dried amorphous SiO2, with strained, exposed Si and 1.4 free OH per nm², reaction Ge2H6 → Ge2H5* + H* (with the H going to the surface's O, opening one of the surface's Si-O bonds), 1.45 nm² cell by HSE06-D3(BJ)//r2SCAN+rVV10 (remark: r2SCAN+rVV10 missed its lab check on barriers; one patch of a glass that a learned potential made; the slab has a lower form) => activation energy from the adsorbed state 1.39 eV, apparent activation energy relative to the separated reactants 0.70 eV
silicon-doped HfO<sub>2</sub> in the non-polar orthorhombic Pbcn structure, with Si on 3.12% of cation sites and uncompensated V_O on 1.56% of O sites, σ = 0, single SQS configuration, Hf<sub>31</sub>SiO<sub>63</sub> by DFT (r2SCAN) (remark: not checked against measurements) => shortest edge length of the pseudo-cubic unit cell 4.895 Å, second-longest pseudocubic lattice parameter 5.192 Å, longest pseudocubic lattice parameter 5.740 Å
Ir(111), with a quarter layer of O in fcc hollows (2×2), after adsorbing 15.7 Cl per nm², 1.02 nm² cell by r2SCAN+rVV10 (remark: a rebuilt layer, which a real surface needn't reach) => no. of broken back bonds (whole cell) 29
Si(100)-(2×1), with one H on each dimer atom, reaction MoCp2H2 → MoH(C5H5)2* + H* (opening one of the surface's Si-Si bonds; MoCp2H2 = bis(cyclopentadienyl)dihydridomolybdenum), 1.18 nm² cell, gas at 10 Pa by transition-state theory on rev-vdW-DF2//r2SCAN+rVV10 (remark: this method missed its lab check on sticking probabilities) => common logarithm of the forward reaction rate coefficient (per second, from the adsorbed state) at 250 °C -1.0
Ge (Fd-3m) with In on 1.85% of the Ge sites (8.1×10²⁰ cm⁻³), periodic array of neutral dopants, at the undoped r2SCAN lattice, no spin-orbit coupling, conduction band edge taken at L by LAK on r2SCAN geometries (remark: not checked against measurements) => distance of E<sub>F</sub> below the VB edge 0.349 eV, ε<sub>c</sub> − ε<sub>F</sub> 0.981 eV
gas-phase reaction CHCCHCO → CHCCH + CO by a collision-limit estimate on CCSD(T)//PBE0-D3(BJ) with Lindemann falloff (remark: not checked against measurements; the products need a change of spin) => log10 of the upper-bound rate coefficient in s⁻¹ (300 °C, 100 Pa N<sub>2</sub> buffer gas) -4.3
W [Im-3m], W-site Bi impurity at the edge dislocation (b = 1/2⟨111⟩), slip vector 1/2⟨111⟩ on (110), line sense along ⟨112⟩, one defect per 7.7 Å of dislocation length by DFT (PBEsol) (remark: the same calculation in r2SCAN missed its lab check) => segregation energy to the dislocation, sign chosen so that positive means attraction 2.49 eV
the reaction AlH2* → AlH* + H* on Al-terminated Al3Ta(110) by harmonic transition-state theory on optB88-vdW//rev-vdW-DF2 (remark: the same calculation in rev-vdW-DF2 missed its lab check on barriers; the saddle has no imaginary mode on a rigid slab) => log10(k<sub>1</sub>/s⁻¹), forward step, T = 200 °C 6.7, log10(k<sub>1</sub>/s⁻¹), forward step, T = 300 °C 7.9, log10(k<sub>1</sub>/s⁻¹), forward step, T = 400 °C 8.7
InP:Si (F-43m, N_Si = 7.3×10²⁰ cm⁻³, 3.7% of In sites), periodic doping, neutral charge state, lattice vectors held at pristine r2SCAN+rVV10 values, SOC off by TASK on r2SCAN geometries (remark: the same calculation in HSE06 missed its lab check; the sampled k-points may miss some valleys) => absorption-edge upshift ΔE (undoped host + jellium, same electron concentration n) 0.815 eV, conductivity effective mass of the undoped host with an equal electron concentration in jellium 0.287 m_e, unscreened free-carrier plasma energy of the undoped crystal with as many electrons and a uniform neutralising background 1.87 eV
(In, Ta) co-doped monoclinic Hf<sub>0.5</sub>Zr<sub>0.5</sub>O<sub>2</sub> (P21/c) with 6.25% In and 6.25% Ta on the cation sites, σ = 0, single SQS configuration, Hf<sub>14</sub>Zr<sub>14</sub>In<sub>2</sub>Ta<sub>2</sub>O<sub>64</sub> by DFT (PBEsol) (remark: not checked against measurements) => shortest edge length of the pseudo-cubic unit cell 5.109 Å, second-longest pseudocubic lattice parameter 5.189 Å, longest pseudocubic lattice parameter 5.281 Å
rock-salt TaC, silicon dopant on a carbon site by DFT (PBEsol) (remark: not checked against measurements) => triply degenerate eigenvalue of the elastic dipole tensor (> 0 for dilatation of the crystal) 22.8 eV
Mo [Im-3m], exchange of a solute V atom with a neighboring Mo vacancy, jump vector (0.5, 0.5, 0.5) in fractional coordinates, jump length 2.73 Å by r2SCAN + a wind-force scattering model (remark: this method missed its lab check; its sign is often wrong in transition metals) => electron-wind parameter K = ρZ_wind for I ∥ jump vector, counted negative when the wind drives the atom along the electron flow 74 μΩ·cm